compound; space group; case; method; remark; result
Ba2GaSn6; Fm-3m, No. 225; Ga-site Ge, 1 in 4; SCAN+rVV10; -; average DOS within approximately ±0.4 eV of the Fermi level 0.484 states/eV per atom
rutile VO2; P42/mnm; Ag substituting for V, 1 in 8; DFT (r2SCAN); -; "average DOS within approximately ±0.4 eV of the Fermi level 0.291 states/eV per atom; near-EF spin polarization 93.78 %; total magnetization of the cell 4 μB; max. atomic spin moment ms 1.215 μB"
Sc2Ru12P7; P-6; -; BLYP; -; average DOS within approximately ±0.4 eV of the Fermi level 0.532 states/eV per atom
Mg6Ir; Cmcm; -; r2SCAN+D3(BJ)+SOC; -; average DOS within approximately ±0.4 eV of the Fermi level 0.429 states/eV per atom
CuAl11; C2/m, No. 12; -; DFT-PBEsol; -; average DOS within approximately ±0.4 eV of the Fermi level 0.390 states/eV per atom
tantalum ditelluride; P-6m2, No. 187; -; HSE06+D3(BJ); -; average DOS within approximately ±0.4 eV of the Fermi level 0.611 states/eV per atom
TaNbC; P3m1; Sc substituting for Nb (site 4 of 5), 6.67% Sc; DFT-PBEsol; -; average DOS within approximately ±0.4 eV of the Fermi level 0.444 states/eV per atom
PtPd3P; C2/m, No. 12; Pt-site Ag, 1 in 6; r2SCAN+SOC; -; average DOS within approximately ±0.4 eV of the Fermi level 0.414 states/eV per atom
Sr3Mg3In8; Immm, No. 71; Sr-site Y (17-fold site), 16.7% Y; r2SCAN+SOC; -; average DOS within approximately ±0.4 eV of the Fermi level 0.343 states/eV per atom
Heusler FeCo2Ga; -; Fe-site Mo, 1 in 8; r2SCAN+rVV10; -; "average DOS within approximately ±0.4 eV of the Fermi level 0.360 states/eV per atom; near-EF spin polarization 17.01 %; total magnetization of the cell 38.24 μB; max. atomic spin moment ms 2.994 μB"
Ba2Ag4BiAs3; P-4m2, No. 115; -; optPBE-vdW; doubtful; average DOS within approximately ±0.4 eV of the Fermi level 0.276 states/eV per atom
Mg2Pt5Au; Pbam, No. 55; neutral vacant Au site, 32-atom cell; DFT (r2SCAN); -; average DOS within approximately ±0.4 eV of the Fermi level 0.702 states/eV per atom
ZrRh8Sb2; Immm, No. 71; neutral interstitial H atom, 33-atom cell; DFT (r2SCAN); -; average DOS within approximately ±0.4 eV of the Fermi level 0.719 states/eV per atom
Hf4Co7Ge6; Im-3m, No. 229; -; DFT (LDA); -; average DOS within approximately ±0.4 eV of the Fermi level 0.525 states/eV per atom
Ta3Nb2Au; P4/mmm; neutral He interstitial, 24-atom cell; mBEEF; -; average DOS within approximately ±0.4 eV of the Fermi level 0.827 states/eV per atom
Ba4Mo2S7O; C2/m, No. 12; -; SOGGA; -; average DOS within approximately ±0.4 eV of the Fermi level 0.454 states/eV per atom
MgY2AlN; P4/mmm, No. 123; neutral antisite Mg on the Y sublattice, 40-atom cell; DFT (r2SCAN); -; average DOS within approximately ±0.4 eV of the Fermi level 0.211 states/eV per atom
Nb2Pt3S6Se4; P3m1, No. 156; -; M06-SX; -; average DOS within approximately ±0.4 eV of the Fermi level 0.180 states/eV per atom
Y3PdZn3Si2; P31m, No. 157; -; DFT (LDA); -; average DOS within approximately ±0.4 eV of the Fermi level 0.436 states/eV per atom
Ag3CuZn12; P4/mmm, No. 123; -; optPBE-vdW; -; average DOS within approximately ±0.4 eV of the Fermi level 0.288 states/eV per atom
Sr2Ir4InSb3; P-4m2, No. 115; neutral vacant Ir site (site 3 of 3), 40-atom cell; hybrid DFT (HSE06); -; average DOS within approximately ±0.4 eV of the Fermi level 0.412 states/eV per atom
Nb6CS7; P1, No. 1; middle pair; DFT-PBEsol; -; average DOS within approximately ±0.4 eV of the Fermi level 0.428 states/eV per atom
TaWSe3Te; Imm2, No. 44; neutral antisite Se on the Te sublattice, 24-atom cell; DFT (r2SCAN); -; average DOS within approximately ±0.4 eV of the Fermi level 0.397 states/eV per atom
USbTe; P4/nmm; neutral H interstitial, 24-atom cell; DFT-PBEsol; -; "average DOS within approximately ±0.4 eV of the Fermi level 2.053 states/eV per atom; near-EF spin polarization 86.55 %; total magnetization of the cell 19.6 μB; max. atomic spin moment ms 2.312 μB"